Computed values

* reaction NH3* → NH2* + H* on Ru(0001) precovered with 0.6 cymene per nm², 1.59 nm² cell, cymene: p-cymene: rev-vdW-DF2 (remark: not checked against measurements) reaction energy (each species adsorbed separately) -0.21 eV